second transition state in the aqueous cleavage of the Si-O bond of Si(OH)2-O in the ring Si(OH)2O(SiH2O) (a cluster model of strained SiO2) by water (helped by NH3), 3 further explicit waters, etchant at 1 mol/L, associative path; at this point: Si-O breaks
functional: B3LYP-D4/C-PCM
Si-O distance (bond to the leaving group): 2.072 Å
magnitude of the imaginary frequency: 112 cm-1